zinc-blende AlAs (space group F-43m), O on As's site, charge -1, Cs symmetry, local vibrational mode: the 2nd highest of 8 by r²SCAN → harmonic wavenumber 460 cm-1, harmonic wavenumber (64-site cell, one k-point) 459 cm-1, harmonic wavenumber (¹⁸O in place of ¹⁶O at the defect's O) 452 cm-1
wurtzite aluminum nitride (space group P6_3mc), (Sc_Al–H_i) defect complex, charge -1 by r²SCAN → Bader charge of N (one atom 3.5 Å from the defect's centre) -2.40 e, Bader charge of Al (one atom 3.5 Å from the defect's centre) 2.40 e
beta-silicon nitride, Sr_Si, charge -2, Sr relaxed off the site, like an interstitial beside a vacancy, no free-carrier scattering, 1e20 defects/cm³, 300 K, relaxation-time approximation by HSE06 (partly with r2SCAN force constants) + T-matrix and Boltzmann transport (remark: the same calculation in r2SCAN missed its lab check on dopants that give free carriers; the defect's scattering is probably a little low; this method makes the pure crystal's conductivity far too high) → phonon frequency (below which 50% of the heat is carried) 3.2 THz, phonon mean free path (below which 50% of the heat is carried) 120 nm
amorphous 2:3:1 indium-gallium-zinc oxide, O atom (bonded to 1 In, 1 Ga and 1 Zn; 2.59 Å from the defect) at interstitial H (charge -1; as H on metal; nearest metals Ga at 1.6 Å, In at 2.0 Å, Zn at 3.0 Å, Ga at 3.1 Å and In at 3.5 Å) by LAK on r2SCAN geometries (remark: such values missed their lab check; a learned potential made the glass; usually not the lowest form at this charge; includes a lasting rearrangement of the glass) → quadrupole coupling C_Q of ¹⁷O 4.19 MHz
monoclinic gallium(III) oxide, (F_O–Li_Ga) defect complex, charge +1, spin 1, on the Ga site with 4 O at a mean 1.84 Å and the O site with 3 Ga at a mean 1.91 Å, about Cs symmetry, nucleus: O with 3 Ga at 1.85 to 2.00 Å, 2.48 Å from the atom with the most spin, mean of 2 alike by DD-PBE0 on HSE06 geometries → isotropic ¹⁷O hyperfine coupling a -18.3 MHz, axial ¹⁷O hyperfine coupling b (A∥ = a + 2b) -11.9 MHz, quadrupole coupling eQVzz/h of ¹⁷O 3.30 MHz, net spin on the atom (in its Voronoi cell) 0.134 electrons
silicon carbide (SiC) (space group F-43m), substitutional Ni on the Si site at the C core of the Lomer edge dislocation, Burgers vector 1/2⟨110⟩, line along ⟨110⟩, glide plane (001), core structure: 5/7 ring, one defect per 12.3 Å of line by r²SCAN (remark: this method missed its lab check in Si; the crystal between the cell's cores is strongly sheared) → binding energy to the dislocation (positive if they attract, Fermi level 0.34 eV above the valence band) 1.63 eV, binding energy to the dislocation (positive if they attract, Fermi level 1.66 eV above the valence band) 1.32 eV
(101) surface of α-cristobalite SiO2 with 4.9 Q³ silanols/nm², band of the O-H stretch of hydrogen-bonded OH bonded to La and Si (the higher in wavenumber of 2 such; one mode per cell) at the reacting site before the step La-O-H* + Hf(NMe2)4 → La-O-Hf(NMe2)3* + HNMe2 (earlier: LaCp3 binds at O-H and loses Cp as CpH, then H2O replaces the grafted group's Cp with OH, releasing CpH (twice)), 1.6 nm² cell by r2SCAN+rVV10 (remark: not checked against measurements; other bonds also changed, which the equation doesn't show) → infrared intensity (per cell, field normal to the surface) 380 km/mol
SiH4* → SiH3* + H* on Cl-precovered, Si-terminated tetragonal MoSi2(112) (8.1 Cl/nm²), 1.24 nm² cell by optB88-vdW//rev-vdW-DF2 (remark: the same calculation in rev-vdW-DF2 missed its lab check on clean surfaces' barriers; the layer has a lower arrangement that the search missed; the surface itself rearranges; the layer rearranges into a higher form than its reference, and a lower one may exist; may include a further rebuilding of the surface; a lower path, on which other bonds change too, may exist) → energy of the transition state relative to the gas-phase reactant 1.09 eV, energy of the transition state less that on the clean surface, both relative to the gas 0.81 eV
dissociation step *CH3OH → *CH3 + *OH on O/Ir(111) with 9.7 O atoms per nm² already on the surface, 1.03 nm² cell by rev-vdW-DF2 (remark: this method missed its lab check on clean surfaces' barriers; the layer rearranges into a higher form than its reference, and a lower one may exist; the barrier may be too high, as the path starts above the reactants' lowest state; the search may have missed a lower arrangement of the layer) → activation barrier from the adsorbed reactant 2.30 eV, reverse activation barrier from the separately adsorbed products 1.61 eV
Pd2Si (space group P-62m), Ir on Si's site, the lowest of the inequivalent sites by PBEsol on r2SCAN geometries (remark: not checked against measurements) → solution energy (against bulk Ir and bulk Si) 3.67 eV
SnF4(001), reaction Sn(SCH3)3* + F* + CH3SH(g) → Sn(SCH3)4* + HF(g) at a top Sn atom (originally bonded to 6 F), 1.65 nm² cell by ωB97M-V//r2SCAN+rVV10 (remark: not checked against measurements; a state may be metastable) → reaction energy of the ligand's uptake -0.02 eV
Zn2SnO4 (P4122) with 12.5% of the Zn sites occupied by Al (3.1×10²¹ cm⁻³), periodic array of neutral dopants, site beside 6 O, at the undoped r2SCAN lattice, no spin-orbit coupling by LAK on r2SCAN geometries (remark: not checked against measurements; the valence band edge is ill-defined) → shift on doping of the lowest level into which the valence band edge splits -1.603 eV, spectral weight of the lowest level into which the valence band edge splits 8 %, shift on doping of the second-lowest level into which the valence band edge splits -0.093 eV, spectral weight of the second-lowest level into which the valence band edge splits 47 %, shift on doping of the third-lowest level into which the valence band edge splits 0.077 eV, spectral weight of the third-lowest level into which the valence band edge splits 26 %